Calculated properties

[DD-r2SCAN + one-dimensional multiphonon theory with HSE06 coupling] HfO2 (Pca21), C on O's site, on the O site with 4 Hf neighbours at a mean 2.18 Å, net spin 0 μB at charge +6 and 1 μB at charge +5, in a metastable form at charge +6 (remark: it has rearranged away from the named sites; one charge is never the lowest (negative U); an unsure charge correction; a lower structure may be missing; the repulsion is overstated; such values missed their lab check badly, and real capture can be far faster): direct multiphonon capture cross-section at 300 K (hole capture at charge +5) = 2.4e-22 cm²